Calculated properties

[r²SCAN+rVV10] NH₂ on mixed Cl/NH-terminated β-Si₃N₄(0001), 6.0 Cl and 6.0 NH per nm², coverage 0.67 per nm², reacted: its N on 1 Si, Cl came loose from the slab, and in the surface 1 Si-Cl bond opened (remark: not checked against measurements; other products may be lower): reactive adsorption energy from the gas (negative if exothermic) = -0.88 eV
[r²SCAN+rVV10] CO adsorbed on GaN(10-10), with one OH on each top Ga and one H on each top N, coverage 1.01 per nm², reacted: CHO2 (with OH from the surface, on Ga) (remark: not checked against measurements; other products may be lower): reactive adsorption energy from the gas (negative if exothermic) = -0.35 eV